[transition-state theory on ωB97M-V//r2SCAN+rVV10 with a CCSD(T) cluster correction] Ge(110) surface covered with adsorbed hydrogen, reaction AsH3(g) + H* → AsH2* + H2(g) (exchange with a surface group; the two bonds swap partners) at a surface Ge atom, 1.36 nm² simulation cell (remark: not checked against measurements): log10 of the reaction rate per free site in s⁻¹ from the gas at 1 Torr and 300 °C = -15.4, log10 of the reaction rate per free site in s⁻¹ from the gas at 1 Torr and 400 °C = -12.6, log10 of the reaction rate per free site in s⁻¹ from the gas at 1 Torr and 500 °C = -10.6, base-10 logarithm of the rate constant (s⁻¹) at 300 °C, with the adsorbed state as the initial state = -7.4
[RPBE//rev-vdW-DF2] the reaction cyclo[CH(O)CH2CH2CHCHCH]* → cyclo[CCHCH(O)CH2CH2CH]* + H* on W(110): E_a from the adsorbed reactant = 0.45 eV
[LC-ωPBE-D3(BJ)/SMD//B3LYP-D4] the aqueous oxidation of the Si-Ge bond of SiH3-GeH3 (a cluster model of SiGe) by H2O2, 3 further explicit waters, etchant at 1 mol/L, multistep oxidation (remark: this method missed its lab check; in ωB97M-V/SMD it lies below a neighboring minimum, so is no barrier from that side): Gibbs free energy of the first transition state (Si-O bond formation and 2 H transfers) relative to the separated reactants at 25 °C = 101.9 kJ/mol
[DFT (r2SCAN)] RuSi [Pm-3m], one S atom captured by the Ru monovacancy, 6 Si and 2 Ru around the S atom, energy to form the vacancy counted, S2 gas as the S source, removed Ru placed in a pure Ru reservoir (remark: not checked against measurements): solution energy E_sol excluding zero-point energy = 4.56 eV, E_sol (with ZPE) = 4.59 eV
[LDA on r2SCAN+rVV10 geometries] vacuum-separated Hf0.5Zr0.5O2 (011) slab containing 8 cation planes and constructed from the non-centrosymmetric orthorhombic structure (space group Pca2_1), polar axis c, Hf and Zr in alternate planes, at +1.5% biaxial strain, bare, faces named by its polarization as cut (remark: not checked against measurements): parent-crystal energy at the film's strain, referenced to the bulk monoclinic P21/c phase at zero strain = 80.7 meV per cation
[B2GP-PLYP-D3(BJ)//ωB97X-D3(BJ)] H atom loss from gaseous GeHF2 to form GeF2 (remark: not checked against measurements): bond dissociation energy (BDE) at 0 K = 0.97 eV
[DFT (r2SCAN)] amorphous In-Zn oxide (In:Zn = 1:2), Zn atom (bonded to 4 O; 3.94 Å from the defect) at interstitial H (charge -1; as H on metal; nearest metals Zn at 1.6 Å, In at 1.9 Å, Zn at 2.7 Å, Zn at 2.8 Å and Zn at 2.8 Å) (remark: such values missed their lab check; a learned potential made the glass; the structure isn't a minimum in HSE06; usually not the lowest form at this charge): zinc-67 quadrupolar coupling C_Q = 25.7 MHz, EFG asymmetry parameter η = 0.74
[r2SCAN-D4//ωB97X-D3(BJ)] the gas-phase dissociative electron attachment e⁻ + Nb(NtBu)H3 → NbH3 + NtBu⁻ (remark: not checked against measurements; a structure keeps a stray imaginary mode): thermodynamic threshold energy at 0 K = 5.56 eV
[HSE06 (partly with r2SCAN force constants) + T-matrix and Boltzmann transport] BN [F-43m], Ga on B's site, neutral, 1e20 defects/cm³ (remark: the same calculation in r2SCAN missed its lab check): relative reduction in κ_ph (300 K) = 59 %, Δ(1/κ) at room temperature = 1.6 m K/kW
[DD-PBE0] interstitial H in amorphous In-Ga-Zn oxide (In:Ga:Zn = 10:1:1), 177-atom sample no. 3 (remark: a learned potential made the glass; not checked against measurements): +1/-1 charge-state transition level measured downward from the CBM (each charge at its preferred site, non-hydride configurations excluded at -1) = -0.95 eV, energy of the conduction band minimum relative to the (+1/-1) transition level, between each charge state's most favourable site = -0.87 eV
[optB88-vdW//rev-vdW-DF2] Al(CH3)Br2 on the Al-terminated (110) surface of Al3Ta (remark: the same calculation in rev-vdW-DF2 missed its lab check on binding energies): ΔG_ads (harmonic approximation, 200 °C, 10 Pa) = -0.74 eV, ΔG_ads (harmonic approximation, 300 °C, 10 Pa) = -0.47 eV, ΔG_ads (harmonic approximation, 400 °C, 10 Pa) = -0.21 eV
[RPBE on rescaled r2SCAN geometries] MoSi2 [I4/mmm], freestanding 0.59 nm (101) film, 6 atomic layers, Si termination top and bottom, bulk-truncated d_12(Si–Mo) = 0.99 Å, ordered Cl adatoms (7.4 nm⁻²) on the top face only: DOS(E_F) normalised by the number of atoms in the conductor = 0.319 states/(eV atom)